Calculated properties

monoclinic (C3H6O)(Br2) in C2/c, no. 15 by r2SCAN+rVV10 shifted to the HSE06 gap => onset of direct absorption at 1 per μm 3.69 eV, calculated onset above band gap 0.05 eV, onset of direct absorption at 10 per μm 3.69 eV, direct absorption at 589 nm 0.00 per μm, efficiency of an ideal solar cell 0.5 μm thick by direct absorption 0.6 %
triclinic B2 Ba1 Li4 N4 in P-1, no. 2 by r2SCAN shifted to the HSE06 gap => onset of direct absorption at 1 per μm 4.74 eV, calculated onset above band gap 0.46 eV, onset of direct absorption at 10 per μm 5.06 eV, direct absorption at 589 nm 0.00 per μm, efficiency of an ideal solar cell 0.5 μm thick by direct absorption 0.0 %
Cs3KIn2Br6 in C2/m by r2SCAN+rVV10 shifted to the HSE06 gap => onset of direct absorption at 1 per μm 4.04 eV, calculated onset above band gap 0.34 eV, onset of direct absorption at 10 per μm 4.17 eV, direct absorption at 589 nm 0.00 per μm, efficiency of an ideal solar cell 0.5 μm thick by direct absorption 0.0 %
trigonal Mg1 O6 Sn1 Te1 in P-31c, no. 163 by r2SCAN shifted to the HSE06 gap => onset of direct absorption at 1 per μm 3.23 eV, calculated onset above band gap 0.11 eV, onset of direct absorption at 10 per μm 5.30 eV, direct absorption at 589 nm 0.00 per μm, efficiency of an ideal solar cell 0.5 μm thick by direct absorption 2.4 %
LiSr3TaO6 in R-3c by r2SCAN shifted to the HSE06 gap => onset of direct absorption at 1 per μm 5.62 eV, calculated onset above band gap 0.22 eV, onset of direct absorption at 10 per μm 5.88 eV, direct absorption at 589 nm 0.00 per μm, efficiency of an ideal solar cell 0.5 μm thick by direct absorption 0.0 %
monoclinic Gd1 O9 Ta3 in P21/m, no. 11 by r2SCAN shifted to the HSE06 gap => onset of direct absorption at 1 per μm 5.06 eV, calculated onset above band gap 0.17 eV, onset of direct absorption at 10 per μm 5.20 eV, direct absorption at 589 nm 0.00 per μm, efficiency of an ideal solar cell 0.5 μm thick by direct absorption 0.0 %
monoclinic cacodylic acid (C2H7AsO2) by r2SCAN+rVV10 shifted to the HSE06 gap => onset of direct absorption at 1 per μm 6.57 eV, calculated onset above band gap 0.04 eV, onset of direct absorption at 10 per μm 7.53 eV, direct absorption at 589 nm 0.00 per μm, efficiency of an ideal solar cell 0.5 μm thick by direct absorption 0.0 %
rhombohedral H6 Hf1 K2 O6 in R-3, no. 148 by r2SCAN+rVV10 shifted to the HSE06 gap => onset of direct absorption at 1 per μm 7.21 eV, calculated onset above band gap 0.28 eV, onset of direct absorption at 10 per μm 7.79 eV, direct absorption at 589 nm 0.00 per μm, efficiency of an ideal solar cell 0.5 μm thick by direct absorption 0.0 %
tetragonal Ac1 Ba1 Fe1 O4 in I4mm, no. 107 by r2SCAN+U shifted to the HSE06 gap => onset of direct absorption at 1 per μm 3.78 eV, calculated onset above band gap 0.12 eV, onset of direct absorption at 10 per μm 3.94 eV, direct absorption at 589 nm 0.00 per μm, efficiency of an ideal solar cell 0.5 μm thick by direct absorption 0.4 %
rhombohedral Cl6 Na2 Pb1 Sr1 in R3, no. 146 by r2SCAN+rVV10 shifted to the HSE06 gap => onset of direct absorption at 1 per μm 5.31 eV, calculated onset above band gap 0.01 eV, onset of direct absorption at 10 per μm 5.62 eV, direct absorption at 589 nm 0.00 per μm, efficiency of an ideal solar cell 0.5 μm thick by direct absorption 0.0 %
rhombohedral Ni2 O6 Sn1 Zr1 in R3, no. 146 by r2SCAN+U shifted to the HSE06 gap => onset of direct absorption at 1 per μm 4.92 eV, calculated onset above band gap 0.27 eV, onset of direct absorption at 10 per μm 5.11 eV, direct absorption at 589 nm 0.00 per μm, efficiency of an ideal solar cell 0.5 μm thick by direct absorption 0.0 %
C6H10BaNiO11 in Cc by r2SCAN+U+rVV10 shifted to the HSE06 gap => onset of direct absorption at 1 per μm 6.17 eV, calculated onset above band gap 0.35 eV, onset of direct absorption at 10 per μm 6.77 eV, direct absorption at 589 nm 0.00 per μm, efficiency of an ideal solar cell 0.5 μm thick by direct absorption 0.0 %